Task: estimate the DFT (r2SCAN) result for elpasolite-type (NH<sub>4</sub>)<sub>2</sub>NaGaF<sub>6</sub>.
Answer: volumetric mass density 2.66 g/cc, energy above the lowest-energy combination of other phases -7 meV per atom and cohesive energy 3.71 eV/atom

Task: estimate the DFT (LDA) result for KCuTe<sub>2</sub> (P4/nmm, #129).
Answer: volumetric mass density 5.52 g/cc and N(E<sub>F</sub>) 0.43 per eV per atom

Q: What does r2SCAN+rVV10 give for HgCdCr2O8 (C2/m)?
A: The volumetric mass density is 5.28 g/cc, the energy above the lowest-energy combination of other phases is 5 meV per atom and the cohesive energy is 4.24 eV/atom.

Task: estimate the r2SCAN+rVV10 result for BaBi<sub>2</sub>Sb (P4/mmm, #123).
Answer: volumetric mass density 8.68 g/cc, energy above the lowest-energy combination of other phases 101 meV per atom, cohesive energy 3.08 eV/atom and N(E<sub>F</sub>) 0.50 per eV per atom